Simulation summary

Compound  System  Theory  Greatest force pulling the H back [eV/Å]  Rise of the H at the greatest force [Å]  Angle of its flight from the normal (as the H comes clear) [degrees]  Kinetic energy of its lateral motion (as the H comes clear) [eV]  Kinetic energy of the slab (as the H comes clear) [eV]  Largest displacement in the slab (as the H comes clear) [Å]
H-terminated Si(111) (one H per surface Si) after addition of 1.7 HCl per nm²  recoil ejection of H from the surface, outermost H atom with 1 H-Si bond to the surface, 4.131 eV recoil along the outward surface normal, 1.15 nm² cell, 0 K, single trajectory  r²SCAN molecular dynamics  2.76  0.80  45  0.21  0.04  0.20